Calculated properties

the gas-phase ion-pair formation e⁻ + SnH2(NCMe) → SnH(NCMe)⁺ + H⁻ + e⁻ (NCMe: acetonitrile) was studied in r2SCAN-D4//ωB97X-D3(BJ) (remark: not checked against measurements), where its E$_{th}$ (thermochemical, 0 K) equals 7.92 eV.
polar orthorhombic Hf$_{0.5}$Zr$_{0.5}$O$_2$ (space group 29) with a cation-site Ge fraction of 6.25% (-1% biaxially strained (111) film, disorder represented by a single Hf$_{15}$Zr$_{15}$Ge$_2$O$_{64}$ SQS, concerted polarization flip via Pbcm as the oxygens pass between cations from one side of their plane to the other) was studied in r2SCAN+rVV10 (remark: not checked against measurements), where its energy barrier to polarisation reversal, ΔE$_b$ equals 148.9 meV per formula unit, its energy of the switched state relative to the initial state, with the dopant sites unchanged equals -4.1 meV per formula unit, its spontaneous polarization P$_s$ (half the switched charge along c) equals 75.9 μC cm⁻² and its P$_s$ along the film normal equals 44.9 μC cm⁻².
Within rev-vdW-DF2, *WOCl$_4$ → *WOCl$_3$ + *Cl over W(110) (remark: this method puts whole depositions too far uphill) is found to have a reaction energy relative to isolated adsorbed species, without coadsorbate interactions of -1.22 eV.
Within LAK on r2SCAN geometries, an O atom (bonded to 2 In and 1 Zn; 3.79 Å from the defect) at an O vacancy holding one H (charge +1; as H on metal; the missing O was bonded to 1 In, 2 Ga and 1 Zn; nearest metals Ga at 1.8 Å, Zn at 2.0 Å, Ga at 2.3 Å, In at 2.6 Å and In at 3.3 Å) in a-InGaZnO (In:Ga:Zn = 2:1:3) (remark: such values missed their lab check; a learned potential made the glass) is found to have a C_Q (e²qQ/h) of ¹⁷O of -4.26 MHz.
Bis(2,4-dimethylpentadienyl)ruthenium adsorbed on a full inhibitor layer of acetic acid (bound by AcOH + OH* → C2H3O2* + H2O; 0.7 per nm²) on methylated a-SiO$_2$ (SiOCH model) with 2.8 Si-CH$_3$ and 1.4 OH per nm² (surface cell area 1.45 nm²) was studied in transition-state theory on ωB97M-V//r2SCAN+rVV10 (remark: not checked against measurements; one patch of a glass that a learned potential made; the slab may have a lower form; with estimated vibrations), where its base-10 logarithm of the rate constant for desorption of the intact molecule in s⁻¹ at 150 °C equals 11.8.
Within r2SCAN + Boltzmann transport with a constant relaxation time, LiCaPb in P$\bar{6}$m2, No. 187 (r²SCAN geometry) (remark: this method missed its lab check on Hall coefficients for a constant mean free path) is found to have an ordinary Hall coefficient R$_0$ at 295 K in a weak field parallel to a (negative for electron-like carriers) of 19.6 ×10⁻¹⁰ m³/C, a 295 K low-field ordinary Hall coefficient (B along c, electrons negative, holes positive) of 18.6 ×10⁻¹⁰ m³/C and a directionally averaged low-field Hall coefficient R$_0$ at T = 295 K of 19.3 ×10⁻¹⁰ m³/C.
A Ga atom (bonded to 4 O at 1.82 to 1.86 Å) (the lower in coupling of 2 such) in amorphous Ga-Zn oxide (Ga:Zn = 2:1) (defect-free, quenched sample 1) was studied in LAK on r2SCAN geometries (remark: such values missed their lab check; a learned potential made the glass), where its C_Q(⁷¹Ga) equals -6.1 MHz.
the gas-phase dissociation WMe⁻ → W + CH3⁻ was studied in ωB97M-V//ωB97X-D3(BJ) (remark: not checked against measurements; a ground state's spin is unsure), where its fragmentation energy at 0 K equals 3.57 eV.